r²SCAN gives non-polar orthorhombic (Pbcn) Hf0.75Zr0.25O2 with Mg on 3.12% of the cation sites and compensating vacancies on 1.56% of the O sites (stress-free, one quasi-random Hf23Zr8MgO63 cell) (remark: not checked against measurements) a shortest edge of the pseudocubic cell of 4.930 Å, a middle edge of the pseudocubic cell of 5.225 Å and a longest edge of the pseudocubic cell of 5.719 Å.